Computed values

Calculations on La at the Ba position (La_Ba) (12-fold site) in rhombohedral Ba8Sr6Ir (R-3) (1 in 16) with AM05 yield a density of states within about 0.4 eV of the Fermi energy of 1.476 states/eV per atom. Calculations on Pb substituting for Ir in Ti3IrO (Cmcm) (1 in 6) with hybrid DFT (HSE06) yield a density of states within about 0.4 eV of the Fermi energy of 0.454 states/eV per atom. With HISS, we obtain for Pb at the As position (Pb_As) (4-fold site) in monoclinic CdAs4 (P21/c) (1 in 24) a density of states within about 0.4 eV of the Fermi energy of 0.083 states/eV per atom. With HSE03, we obtain for hexagonal In7Ag (P-6m2) a density of states within about 0.4 eV of the Fermi energy of 0.390 states/eV per atom. With DFT (LDA), we obtain for a neutral Ge vacancy in Ti4AlGeC2 (P-6m2) (32-atom cell) a density of states within about 0.4 eV of the Fermi energy of 0.500 states/eV per atom. Calculations on monoclinic SrYMg4Pt2 (Pm) with hybrid DFT (HSE06) yield a density of states within about 0.4 eV of the Fermi energy of 0.464 states/eV per atom. Calculations on monoclinic Ni4Co4Si3Ge (Pm) with DFT (r2SCAN) yield a density of states within about 0.4 eV of the Fermi energy of 0.769 states/eV per atom. With AM05, we obtain for Au at the Cu position (Au_Cu) (site 2 of 3) in monoclinic Y6CoCu5 (C2/m) (1 in 10) a density of states within about 0.4 eV of the Fermi energy of 0.732 states/eV per atom. With DFT (PBEsol), we obtain for monoclinic CdCu11As4S12Se4 (Cm) a density of states within about 0.4 eV of the Fermi energy of 0.319 states/eV per atom. Calculations on monoclinic Ce3YRh4P4 (C2) with hybrid DFT (HSE06) yield a density of states within about 0.4 eV of the Fermi energy of 0.557 states/eV per atom and an energy relative to the composition-weighted average of YRhP and CeRhP in their I41md forms of 1.844 meV/atom. Calculations on tetragonal Pt8Al21 (I41/a) with r²SCAN+SOC yield a density of states within about 0.4 eV of the Fermi energy of 0.193 states/eV per atom. With DFT (PBEsol), we obtain for a neutral Ti vacancy in Ti2WCo (P4/mmm) (32-atom cell) a density of states within about 0.4 eV of the Fermi energy of 0.906 states/eV per atom, a spin polarization P close to the Fermi level of -0.14 % and a maximum atom-resolved spin moment of 0.080 μ_B. With DFT (PBEsol), we obtain for a neutral Al self-interstitial (Al_i) in hexagonal LaIr2Al3 (P6/mmm) (36-atom cell) a density of states within about 0.4 eV of the Fermi energy of 0.535 states/eV per atom. Calculations on tetragonal Ti5Ru4Zn (P4/mmm) with DFT (PBEsol) yield a density of states within about 0.4 eV of the Fermi energy of 0.368 states/eV per atom. Calculations on Hf at the Y position (Hf_Y) in tetragonal YSc2Al (P4/mmm) (1 in 8) with DFT (r2SCAN) yield a density of states within about 0.4 eV of the Fermi energy of 1.171 states/eV per atom. With SOGGA, we obtain for a neutral Hf vacancy in HfNbRh6 (P4/mmm) (32-atom cell) a density of states within about 0.4 eV of the Fermi energy of 0.922 states/eV per atom. With DFT (r2SCAN), we obtain for tetragonal MgHfPt2As2 (I-42d) a density of states within about 0.4 eV of the Fermi energy of 0.071 states/eV per atom. Calculations on monoclinic Au4In4Sn3Bi (Pm) with DFT (PBEsol) yield a density of states within about 0.4 eV of the Fermi energy of 0.426 states/eV per atom, a Voigt–Reuss–Hill shear modulus of 11.98 GPa, an E_Hill of 33.77 GPa, a highest Γ-point phonon frequency of the simulation cell of 152.8 1/cm, an energy relative to the composition-weighted average of AuInBi and AuInSn in their R-3m forms of 1.961 meV/atom and a Poisson's ratio (Voigt–Reuss–Hill average) of 0.410. Calculations on Ag at the Pd position (Ag_Pd) (site 1 of 5) in tetragonal Pd12CuIn3 (P4/mmm) (1 in 24) with vdW-DF3-opt1 yield a density of states within about 0.4 eV of the Fermi energy of 0.758 states/eV per atom. With optB88-vdW, we obtain for Ta substituting for Hf (site 2 of 2) in Hf2ZrTi3N6 (P3m1) (1 in 8) (remark: doubtful: the average over energy may be far from the value at the Fermi level itself, and can even change the other way) a density of states within about 0.4 eV of the Fermi energy of 0.341 states/eV per atom. Calculations on neutral interstitial O (O_i) in trigonal TiNiAl2 (P3m1) (36-atom cell) with hybrid DFT (HSE06) yield a density of states within about 0.4 eV of the Fermi energy of 0.425 states/eV per atom. With GAM, we obtain for a neutral vacancy on the Pd sublattice (V_Pd) (next to 10 Co and 2 Pd) in tetragonal Co5Pd3 (I4/mmm) (32-atom cell) a density of states within about 0.4 eV of the Fermi energy of 1.197 states/eV per atom, a spin polarization P close to the Fermi level of -78.80 %, a net magnetic moment of the simulation cell (spin only) of 41.8 μ_B and a maximum atom-resolved spin moment of 1.995 μ_B. Calculations on Cl at the S position (Cl_S) (site 1 of 3) in monoclinic Ti4PdS8 (C2/m) (1 in 16) with TM yield a density of states within about 0.4 eV of the Fermi energy of 0.433 states/eV per atom. Calculations on a neutral vacancy on the Pt sublattice (V_Pt) in tetragonal Pt4Ag5 (I4/mmm) (27-atom cell) with r²SCAN+SOC yield a density of states within about 0.4 eV of the Fermi energy of 0.588 states/eV per atom.